Simulation summary

crystal	symmetry	system	theory	result
beta-trisilicon tetranitride	P6<sub>3</sub>/m	magnesium interstitial defect (Mg<sub>i</sub>), net charge +2 e	hybrid DFT (HSE06)	Mg–N distance to the 6 nearest N neighbors 2.38 Å
boron nitride	F-43m	magnesium dopant on a boron site (Mg<sub>B</sub>), net charge -1 e	DFT (r2SCAN)	Mg–N distance to the 4 nearest N neighbors 1.82 Å; stretching force constant between magnesium and each of its 4 nearest nitrogen atoms 20.2 eV/Å²
gallium mononitride	-	magnesium interstitial defect (Mg<sub>i</sub>), net charge +2 e	DFT-PBEsol	Mg–N distance to the 3 nearest N neighbors 2.03 Å; stretching force constant between magnesium and each of its 3 nearest nitrogen atoms 5.9 eV/Å²; Mg–Ga distance to the 3 nearest Ga neighbors 2.34 Å; stretching force constant between magnesium and each of its 3 nearest gallium atoms 8.9 eV/Å²; d(Mg–N) for the 4th–6th nearest N atoms 2.41 Å; Mg–N stretching force constant for the 4th to 6th nearest N atoms -0.8 eV/Å²